Computed values

At the r2SCAN level, a neutral O interstitial in La2Pd4InGe3 in P-4m2 (30-atom cell, from the pure elements) shows a formation energy of -2.72 eV.

According to N12, Ca substituting for Ti in ramsdellite TiO2 in Pnma (12.5% Ca) has a net spin moment of the cell of 1.999 μB and a largest spin moment on one atom of 0.648 μB.

At the PBEsol level, Al1 Ca2 Pt3 Si4 in #21 shows a lattice constant a of 5.767 Å, a lattice constant b of 5.790 Å and a lattice constant c of 10.34 Å.

According to HSE12s+SOC, a (100) thin film of La1 Mg1 Y1 (approximately 8 Å thick, with Zn on the outermost Mg sites) (remark: doubtful: this k-mesh is coarse for a metal) has a work function of 3.08 eV.

At the SevenNet-l3i5 (machine-learned potential) level, Cl substituting for Te in Sc7Te in Cmcm (1 in 4) (remark: doubtful: it relaxed to a cell whose proportions differ from the given one's by over 8%) shows a substitution energy of 0.25 eV.

At the GAM level, Ag2 La1 Pd5 in #139 (remark: doubtful: it includes the strain energy of another functional's geometry) shows a formation energy of -0.40 eV/atom.

According to HSE06, Cr8 Ru1(110) in #139 (film thickness 12.1 Å) has a theoretical band gap of 0.00 eV.

According to HISS, Mo1 O3 Y1(001) in #62 (film thickness 10.4 Å) (remark: not the ground state) has a magnetic moment of 0.60 μB/atom.